We ran BEEF-vdW on La3Rh4Si4 in Immm and found that its DOS within ~0.4 eV of E_F is 0.594 states/eV per atom. When CoNi2Se4 in C2/m ((010) biaxial strain, ε_∥ = +1%, ε_⊥ = 0) is calculated with r2SCAN meta-GGA, the theoretical energy band gap is 0.0 eV. We ran r2SCAN meta-GGA on CoAlGe in P4/nmm and found that its volume per atom is 15 Å³ per atom. When CrIr in P4/mmm is calculated with MS2, the volume per atom is 13 Å³ per atom. We ran vdW-DF-cx on Sr2TeI2 in R-3m and found that its K_0 is 20 GPa. When La2NiO4 in I4/mmm (+2% isotropic strain within the (001) plane) is calculated with DFT (PBEsol), the magnetic moment is 0.1 μB/atom. We ran WC on Ba2HfOS3 in Immm and found that its volume per atom is 24 Å³ per atom. When Al2GeSe in I-42d (-2.4% isotropic strain within the (001) plane) is calculated with HSE06 hybrid DFT, the lattice parameter a is 5.588 Å, the lattice constant c is 11.83 Å, the density ρ is 3.695 g cm⁻³, the average nearest-neighbor distance ⟨d_NN⟩ is 2.443 Å, the minimum distance from Ge to its nearest neighbors is 2.417 Å and the longest center-to-vertex distance in the Ge coordination polyhedron is 2.417 Å.